First-principles data

According to PET-MAD-S 1.6 (machine-learned potential), tetragonal Sr$_{2}$Ca$_{2}$Bi$_{2}$S in I4/mmm, tetragonal has a bulk modulus K of 35 GPa.
At the PET-OMAD-S (machine-learned potential) level, tetragonal CaLa$_{4}$Au$_{5}$ in P4/mmm, tetragonal shows a bulk modulus K of 65 GPa.
According to PET-OMat-S (machine-learned potential), monoclinic Zn$_{2}$VO$_{4}$ in C2/m, monoclinic has a bulk modulus K of 140 GPa.
At the r²SCAN level, trigonal SrInSnH in P3m1, trigonal shows a bulk modulus K of 39 GPa.
According to GGA-PBEsol, tetragonal Sc$_{5}$PdGa$_{4}$ in P4/mmm, tetragonal has a bulk modulus K of 91 GPa.
At the PET-OMat-S (machine-learned potential) level, Y4Ni2Si3Ge in Cm shows a bulk modulus K of 95 GPa.
According to MACE-MPA-0 (machine-learned potential), Cs2SeTeS in Cc has a bulk modulus K of 11 GPa.
At the PET-MAD-S 1.6 (machine-learned potential) level, tetragonal Ca$_{2}$Zn$_{7}$In in P$\bar{4}$m2, tetragonal shows a bulk modulus K of 56 GPa.
At the GGA-PBEsol level, orthorhombic Co$_{3}$NiCu$_{3}$ in Imm2, orthorhombic shows a bulk modulus K of 203 GPa.
At the GGA-PBEsol level, orthorhombic ordered BaLaSb$_{0.75}$As$_{0.25}$ in Amm2, orthorhombic (remark: doubtful: it relaxed to a cell whose proportions differ from the given one's by over 8%) shows a bulk modulus K of 35 GPa.
According to PET-OMat-S (machine-learned potential), monoclinic ordered TaNbSe$_{1.5}$S$_{1.5}$ in Pm, monoclinic has a bulk modulus K of 75 GPa.
At the r²SCAN level, monoclinic ordered Pb$_{2}$CdTe$_{2.5}$Se$_{0.5}$ in C2/m, monoclinic shows a bulk modulus K of 45 GPa.
According to SevenNet-l3i5 (machine-learned potential), cubic ZnCu$_{3}$O$_{4}$ in Pm$\bar{3}$m, cubic has a bulk modulus K of 168 GPa.
According to PET-OMat-S (machine-learned potential), rhombohedral La$_{2}$BiS in R$\bar{3}$m, rhombohedral has a bulk modulus K of 60 GPa.
According to PET-MAD-S 1.6 (machine-learned potential), orthorhombic InS in Pnnm has a bulk modulus K of 31 GPa.
At the GGA-PBEsol level, Ba2AuN in R-3m shows a bulk modulus K of 42 GPa.
At the PET-OMat-S (machine-learned potential) level, orthorhombic Sc$_{3}$Mn$_{2}$CuPb$_{3}$ in Amm2, orthorhombic shows a bulk modulus K of 69 GPa.
According to GGA-PBEsol, Cd5SSeTe3 in R3m has a bulk modulus K of 46 GPa.
At the PET-OMAD-S+D3(BJ) (machine-learned potential) level, monoclinic ordered Hf$_{0.5}$Zr$_{0.25}$Ti$_{0.25}$Se$_{2}$ in C2/m, monoclinic shows a bulk modulus K of 46 GPa.
According to PET-OMat-S (machine-learned potential), tetragonal SrAg$_{2}$Al$_{2}$ in P4/nmm, tetragonal has a bulk modulus K of 55 GPa.
According to r²SCAN, Ga5Sb2AsSe3 in Pmm2 has a bulk modulus K of 40 GPa.
According to GGA-PBEsol, orthorhombic Ru$_{2}$Sn$_{3}$Pb in Fmm2, orthorhombic has a bulk modulus K of 128 GPa.
At the PET-OMat-S (machine-learned potential) level, SrYAgSSe2 in Cmcm shows a bulk modulus K of 49 GPa.
At the GGA-PBEsol level, LaZnAsN in R3m shows a bulk modulus K of 79 GPa.
At the GGA-PBEsol level, monoclinic Ca$_{2}$Pd$_{2}$In$_{3}$ in C2/m, monoclinic shows a bulk modulus K of 67 GPa.
At the MACE-MPA-0 (machine-learned potential) level, monoclinic Sr$_{2}$Ru$_{3}$O$_{8}$ in C2/m, monoclinic shows a bulk modulus K of 94 GPa.
At the GGA-PBEsol level, trigonal HfNbCSn in P$\bar{3}$m1, trigonal shows a bulk modulus K of 162 GPa.
At the SevenNet-0 (machine-learned potential) level, Ti3WRu4 in R-3m shows a bulk modulus K of 230 GPa.
At the PET-OMAD-S (machine-learned potential) level, rhombohedral CdAlSbSe in R3m, rhombohedral shows a bulk modulus K of 50 GPa.
At the GGA-PBEsol level, orthorhombic K$_{2}$SiAsP in Ima2, orthorhombic shows a bulk modulus K of 25 GPa.
According to MACE-MPA-0 (machine-learned potential), rhombohedral InSnI$_{3}$ in R$\bar{3}$, rhombohedral has a bulk modulus K of 10 GPa.
At the BEEF-vdW level, cubic Ba$_{4}$S$_{3}$O in P$\bar{4}$3m, cubic shows a bulk modulus K of 31 GPa.